Simulation summary

## orthorhombic manganese aluminum germanide (Imm2, no. 44), (201) slab
r²SCAN results
surface energy: 0.97 J/m2

## monoclinic PbSn2GeTe4 (Cm, no. 8), (11-3) slab
r2SCAN+rVV10 results
surface energy: 0.35 J/m2